Calculated properties

We ran PBEsol (partly with r2SCAN force constants) + T-matrix and Boltzmann transport on Pt on C's site in 4H-SiC in P63mc (4H polytype, quasi-cubic (k) C site, neutral, 1e20 defects/cm³) (remark: the same calculation in r2SCAN missed its lab check; from a small supercell, whose images affect the defect strongly) and found that its κ$_{L}$ (⊥ c, 300 K) is 108 W/m·K and its κ$_{ph}$(300 K) along c is 99.9 W/m·K.
When a $\mathrm{Cu_{i}}$ center in gallium nitride (GaN) (+1 charge state, 1 × 10²⁰ defects per cm³, excluding phonon scattering by free carriers) is calculated with HSE06 (partly with r2SCAN force constants) + T-matrix and Boltzmann transport (remark: the same calculation in r2SCAN missed its lab check on dopants that give free carriers; the defect's scattering is probably a little low), the κ$_{L}$ (⊥ c, 300 K) is 114 W/m·K and the κ$_{ph}$(300 K) along c is 108 W/m·K.
We ran r2SCAN + T-matrix and Boltzmann transport on Na on Si's site in β-Si3N4 in P63/m (charge -3, no free-carrier scattering, 1e20 defects/cm³, averaged over directions) (remark: this method missed its lab check on dopants that give free carriers; the defect's scattering is probably a little low; this method makes the pure crystal's conductivity far too high) and found that its phonon thermal conductivity at room temperature with defect-induced force-constant changes but no mass difference is 63.4 W/m·K.
We ran HSE06 (partly with r2SCAN force constants) + T-matrix and Boltzmann transport on Ru on In's site in zinc-blende InP in F-43m (charge +1, no free-carrier scattering, 1e20 defects/cm³) (remark: the same calculation in r2SCAN missed its lab check on dopants that give free carriers; the defect's scattering is probably a little low; from a small supercell, whose images affect the defect strongly) and found that its phonon thermal conductivity at room temperature with defect-induced force-constant changes but no mass difference is 40.4 W/m·K.
When a $\mathrm{Li_{In}}$ center in rhombohedral indium gallium zinc oxide (ZnInGaO$_{4}$) in R3m (ordered structure, charge state -2, phonon-carrier scattering neglected, defect concentration 1×10²⁰ cm⁻³, directionally averaged) is calculated with r2SCAN + T-matrix and Boltzmann transport (remark: this method missed its lab check on dopants that give free carriers; the defect's scattering is probably a little low; the real, disordered material conducts heat much less well; rough, as an atom is too loosely held to be harmonic), the phonon thermal conductivity at room temperature with defect-induced force-constant changes but no mass difference is 17.7 W/m·K.
When interstitial Mg in C in Fd-3m (neutral) is calculated with PBEsol (partly with r2SCAN force constants) + T-matrix and Boltzmann transport (remark: the same calculation in r2SCAN missed its lab check; rough, as it's largely extrapolated to long waves; from a small supercell, whose images affect the defect strongly), the lattice thermal conductivity κ$_{L}$ (300 K, 1e21 defects/cm³) is 162 W/m·K.
We ran HSE06 (partly with r2SCAN force constants) + T-matrix and Boltzmann transport on N on O's site in α-Al2O3 in R-3c (charge -1, no free-carrier scattering, averaged over directions) (remark: the same calculation in r2SCAN missed its lab check on dopants that give free carriers; the defect's scattering is probably a little low) and found that its k$_{L}$ (300 K, defect conc. 1e17 cm⁻³) is 37.3 W/m·K, its lattice thermal conductivity κ$_{L}$ (300 K, 1e18 defects/cm³) is 37.3 W/m·K, its lattice thermal conductivity κ$_{l}$ (300 K, 1e19 defects/cm³) is 37.2 W/m·K, its lattice thermal conductivity at room temperature for a defect concentration of 1 × 10²⁰ cm⁻³ is 36.0 W/m·K and its lattice thermal conductivity κ$_{L}$ (300 K, 1e21 defects/cm³) is 30.3 W/m·K.
We ran PBEsol (partly with r2SCAN force constants) + T-matrix and Boltzmann transport on a $\mathrm{As_{Ga}}$ center in monoclinic gallium oxide (defect of charge +2 on the octahedral gallium site, ignoring scattering by free electrons and holes, mean over crystal directions) (remark: the same calculation in r2SCAN missed its lab check on dopants that give free carriers; the defect's scattering is probably a little low) and found that its k$_{L}$ (300 K, defect conc. 1e17 cm⁻³) is 17.0 W/m·K, its lattice thermal conductivity κ$_{L}$ (300 K, 1e18 defects/cm³) is 17.0 W/m·K, its lattice thermal conductivity κ$_{l}$ (300 K, 1e19 defects/cm³) is 16.8 W/m·K, its lattice thermal conductivity at room temperature for a defect concentration of 1 × 10²⁰ cm⁻³ is 15.7 W/m·K and its lattice thermal conductivity κ$_{L}$ (300 K, 1e21 defects/cm³) is 11.0 W/m·K.
We ran HSE06 (partly with r2SCAN force constants) + T-matrix and Boltzmann transport on a $\mathrm{Y_{Sn}}$ center in rutile tin dioxide (charge state -1, free-carrier scattering neglected, defect concentration 1 × 10²⁰ cm⁻³, directionally averaged) (remark: the same calculation in r2SCAN missed its lab check on dopants that give free carriers; the defect's scattering is probably a little low) and found that its phonon thermal conductivity at room temperature with defect-induced force-constant changes but no mass difference is 39.8 W/m·K.
When a $\mathrm{Se_{As}}$ center in c-boron arsenide (charge state +1, free-carrier scattering neglected) is calculated with HSE06 (partly with r2SCAN force constants) + T-matrix and Boltzmann transport (remark: the same calculation in r2SCAN missed its lab check on dopants that give free carriers), the k$_{L}$ (300 K, defect conc. 1e17 cm⁻³) is 1620 W/m·K, the lattice thermal conductivity κ$_{L}$ (300 K, 1e18 defects/cm³) is 1610 W/m·K, the lattice thermal conductivity κ$_{l}$ (300 K, 1e19 defects/cm³) is 1460 W/m·K, the lattice thermal conductivity at room temperature for a defect concentration of 1 × 10²⁰ cm⁻³ is 842 W/m·K and the lattice thermal conductivity κ$_{L}$ (300 K, 1e21 defects/cm³) is 278 W/m·K.
We ran PBEsol (partly with r2SCAN force constants) + T-matrix and Boltzmann transport on a $\mathrm{P_{Ge}}$ center in germanium (Ge) (+1 charge state, 1 × 10²⁰ defects per cm³, excluding phonon scattering by free carriers) (remark: the same calculation in r2SCAN missed its lab check on dopants that give free carriers; the host's gap nearly or wholly closes in this functional) and found that its lattice thermal conductivity κ$_{L}$ at room temperature for a boundary mean free path of 20 nm is 6.68 W/m·K, its lattice thermal conductivity κ$_{L}$ at room temperature for a boundary mean free path of 100 nm is 13.8 W/m·K and its lattice thermal conductivity κ$_{L}$ at room temperature for a boundary mean free path of 1000 nm is 25.8 W/m·K.
We ran HSE06 (partly with r2SCAN force constants) + T-matrix and Boltzmann transport on a $\mathrm{In_{Hf}}$ center in baddeleyite-type hafnium oxide (-1 charge state, excluding phonon scattering by free carriers, isotropic average) (remark: the same calculation in r2SCAN missed its lab check on dopants that give free carriers; the defect's scattering is probably a little low; the host's anharmonic force constants fit less well than usual) and found that its k$_{L}$ (300 K, defect conc. 1e17 cm⁻³) is 13.1 W/m·K, its lattice thermal conductivity κ$_{L}$ (300 K, 1e18 defects/cm³) is 13.0 W/m·K, its lattice thermal conductivity κ$_{l}$ (300 K, 1e19 defects/cm³) is 13.0 W/m·K, its lattice thermal conductivity at room temperature for a defect concentration of 1 × 10²⁰ cm⁻³ is 12.4 W/m·K and its lattice thermal conductivity κ$_{L}$ (300 K, 1e21 defects/cm³) is 9.27 W/m·K.
We ran PBEsol (partly with r2SCAN force constants) + T-matrix and Boltzmann transport on a $\mathrm{Mn_{Ge}}$ center in zincblende Ge$_{0.5}$Si$_{0.5}$ in F$\bar{4}$3m (ordered supercell, q = 0, 3 unpaired spins, defect density 1e20 cm⁻³) (remark: the same calculation in r2SCAN missed its lab check; leaves out scattering by the defect's spin or reorientation; rough, as its electronic state depends on the k-points; the real, disordered material conducts heat much less well) and found that its lattice thermal conductivity κ$_{L}$ at room temperature for a boundary mean free path of 20 nm is 6.73 W/m·K, its lattice thermal conductivity κ$_{L}$ at room temperature for a boundary mean free path of 100 nm is 12.3 W/m·K and its lattice thermal conductivity κ$_{L}$ at room temperature for a boundary mean free path of 1000 nm is 17.3 W/m·K.
We ran r2SCAN + T-matrix and Boltzmann transport on a $\mathrm{Pt_{Al}}$ center in aluminum nitride (AlN) (off-centre Pt configuration, q = -3, n$_{def}$ = 1 × 10^20 cm^-3, phonon–electron scattering omitted, directional avg.) (remark: this method missed its lab check on dopants that give free carriers; the defect's scattering is probably a little low) and found that its lattice thermal conductivity κ$_{L}$ at room temperature for a boundary mean free path of 20 nm is 23.9 W/m·K, its lattice thermal conductivity κ$_{L}$ at room temperature for a boundary mean free path of 100 nm is 42.4 W/m·K and its lattice thermal conductivity κ$_{L}$ at room temperature for a boundary mean free path of 1000 nm is 56.8 W/m·K.
When a $\mathrm{Zr_{Si}}$ center in silicon (Si) (neutral, Zr relaxed off-center) is calculated with r2SCAN + T-matrix and Boltzmann transport (remark: this method missed its lab check; rough, as it's largely extrapolated to long waves), the lattice thermal conductivity κ$_{L}$ (300 K, 1e21 defects/cm³) is 21.6 W/m·K.
We ran HSE06 (partly with r2SCAN force constants) + T-matrix and Boltzmann transport on a $\mathrm{As_{i}}$ center in c-boron nitride (-1 charge state, 1 × 10²⁰ defects per cm³, excluding phonon scattering by free carriers) (remark: the same calculation in r2SCAN missed its lab check on dopants that give free carriers; the defect's scattering is probably a little low; from a small supercell, whose images affect the defect strongly) and found that its lattice thermal conductivity κ$_{L}$ at room temperature for a boundary mean free path of 20 nm is 48.8 W/m·K, its lattice thermal conductivity κ$_{L}$ at room temperature for a boundary mean free path of 100 nm is 99.8 W/m·K and its lattice thermal conductivity κ$_{L}$ at room temperature for a boundary mean free path of 1000 nm is 158 W/m·K.